amorphous SiO2 with 4.1 OH per nm², dicarbonyl(methylcyclopentadienyl)(nitrosyl)molybdenum adsorbed on a full inhibitor layer of bis(dimethylamino)dimethylsilane (bound by SiMe2(NMe2)2 + H* → SiC4H12N* + C2H7N; 2.1 per nm²), 1.45 nm² cell, gas at 10 Pa by transition-state theory on HSE06-D3(BJ)//r²SCAN+rVV10 (remark: not checked against measurements; one patch of a glass that a learned potential made; the slab has a lower form; with estimated vibrations) → log10 of the equilibrium fractional coverage by the intact molecule, ignoring reactions (250 °C) -6.9
amorphous HfO<sub>2</sub> with 6.7×10¹⁴ OH/cm², tetrakis(dimethylamido)hafnium adsorbed on a full inhibitor layer of CF3C2H4SH (bound by CF3C2H4SH + OH* → C3H4SF3* + H2O; 3.3 per nm²), 1.19 nm² cell, gas at 10 Pa by transition-state theory on optB88-vdW//r²SCAN+rVV10 (remark: not checked against measurements; one patch of a glass that a learned potential made; with estimated vibrations) → log10 of the equilibrium fractional coverage by the intact molecule, ignoring reactions (250 °C) -5.8
bare W(110), MoCl5 adsorbed on a full inhibitor layer of benzoic acid (bound by PhCOOH → C7H5O2* + ½ H2; 2.0 per nm²), less one molecule per cell,, 1.48 nm² cell, gas at 10 Pa by transition-state theory on r²SCAN+rVV10 (remark: not checked against measurements; with estimated vibrations) → log10 of the equilibrium fractional coverage by the intact molecule, ignoring reactions (400 °C) 0.0
bare TiN(100), tricarbonyl(trimethylenemethane)ruthenium adsorbed on a full inhibitor layer of 1,2-ethanedithiol (bound by ethanedithiol → C2H5S2* + ½ H2; 3.4 per nm²), 1.78 nm² cell, gas at 10 Pa by transition-state theory on optB88-vdW//r²SCAN+rVV10 (remark: not checked against measurements; its electronic state is in doubt; the reference layer relaxed to a lower form; with estimated vibrations) → log10 of the equilibrium fractional coverage by the intact molecule, ignoring reactions (250 °C) -8.8
clean (111) facet of Cu, tricarbonyl(trimethylenemethane)ruthenium adsorbed on a full inhibitor layer of thiophene (bound by thiophene → C4H3S* + ½ H2; 4.7 per nm²), 1.48 nm² cell, gas at 10 Pa by transition-state theory on rev-vdW-DF2//r²SCAN+rVV10 (remark: not checked against measurements; with estimated vibrations) → log10 of the equilibrium fractional coverage by the intact molecule, ignoring reactions (250 °C) -10.1
fluorine-functionalized amorphous Al<sub>2</sub>O<sub>3</sub> at a coverage of 7.2 F/nm², bis(ethylcyclopentadienyl)ruthenium adsorbed on a full inhibitor layer of (dimethylamino)trimethylsilane (bound by SiMe3(NMe2) → SiMe3(NMe2)*; 0.9 per nm²), 1.11 nm² cell, gas at 10 Pa by transition-state theory on optB88-vdW//r²SCAN+rVV10 (remark: not checked against measurements; crowded by its periodic images; one patch of a glass that a learned potential made; the slab has a lower form; with estimated vibrations) → log10 of the equilibrium fractional coverage by the intact molecule, ignoring reactions (250 °C) -1.5
hydroxylated rutile SnO<sub>2</sub>(110) (4.7 terminal and 4.7 bridging OH per nm²), MoOCl4 adsorbed, 1.29 nm² cell, gas at 10 Pa by transition-state theory on r²SCAN+rVV10 (remark: not checked against measurements; a lower, reacted state exists; includes a surface proton's move; sensitive to the slab's thickness) → log10 of the equilibrium fractional coverage by the intact molecule, ignoring reactions (250 °C) -1.6
bare cubic TaN(100), distorted, MoO2Cl2 adsorbed on a full inhibitor layer of aniline (bound by aniline → C6H6N* + ½ H2; 3.9 per nm²), 1.54 nm² cell, gas at 10 Pa by transition-state theory on r²SCAN+rVV10 (remark: not checked against measurements; its electronic state is in doubt; the adsorbed precursor is ionized, so this holds only at about one per cell; the ideal slab's distortion is peculiar to this cell; with estimated vibrations) → log10 of the equilibrium fractional coverage by the intact molecule, ignoring reactions (400 °C) -2.2
amorphous Ta2O5 with 4.7 OH per nm², MoCl5 adsorbed on a full inhibitor layer of ethanol (bound by EtOH + OH* → C2H5O* + H2O; 4.7 per nm²), less one molecule per cell,, 1.27 nm² cell, gas at 10 Pa by transition-state theory on r²SCAN+rVV10 (remark: not checked against measurements; it binds more strongly between the inhibitors; one patch of a glass that a learned potential made; rates may be too high at low temperature; the slab has a lower form; with estimated vibrations) → log10 of the equilibrium fractional coverage by the intact molecule, ignoring reactions (400 °C) -3.9
amorphous Si3N4 with 4.3 NH2 and 4.3 NH per nm², carrying the product of Ru(PhEt)(Et-chd) → Ru(PhEt)* + Et-chd, H2 adsorbed, 1.16 nm² cell, gas at 10 Pa by transition-state theory on ωB97M-V//r²SCAN+rVV10 (remark: not checked against measurements; includes a rearrangement of the surface; one patch of a glass that a learned potential made; the precursor's own reaction is doubtful; the reference surface relaxed to a lower form; the slab has a lower form) → log10 of the equilibrium fractional coverage by the intact molecule, ignoring reactions (250 °C) -6.0
clean (0001) facet of Ru, tetrakis(dimethylamido)hafnium adsorbed on a full inhibitor layer of p-toluidine (bound by toluidine → C7H8N* + ½ H2; 1.9 per nm²), less one molecule per cell,, 1.57 nm² cell, gas at 10 Pa by transition-state theory on optB88-vdW//r²SCAN+rVV10 (remark: not checked against measurements; with estimated vibrations) → log10 of the equilibrium fractional coverage by the intact molecule, ignoring reactions (250 °C) -0.4
clean (0001) facet of Co, MoCl5 adsorbed on a full inhibitor layer of butylphosphonic acid (bound by BuPO3H2 → PC4H10O3* + ½ H2; 5.4 per nm²), 1.47 nm² cell, gas at 10 Pa by transition-state theory on rev-vdW-DF2//r²SCAN+rVV10 (remark: not checked against measurements; the adsorbed precursor is ionized, so this holds only at about one per cell; with estimated vibrations) → log10 of the equilibrium fractional coverage by the intact molecule, ignoring reactions (400 °C) -7.8